Computed values

Crystal	System	Method	Remark	Effective coordination number around Sc	Average first-shell bond length of Sc [Å]	Effective coordination number around Hf	Average first-shell bond length of Hf [Å]	Effective coordination number around Zr	Average first-shell bond length of Zr [Å]
tetragonal P42/nmc Hf$_{0.5}$Zr$_{0.5}$O$_2$ with Sc substituting 6.25% of the cation sites and charge-compensating vacancies on 1.56% of the O sites	ε$_{xx}$ = ε$_{yy}$ = +3% referred to the polar phase's (111) plane, this phase's own lowest-energy orientation, one SQS realization, Hf$_{15}$Zr$_{15}$Sc$_2$O$_{63}$	r²SCAN+rVV10	the tetragonal cell is distorted, and is tetragonal only on average	6.1	2.137	6.4	2.130	6.4	2.144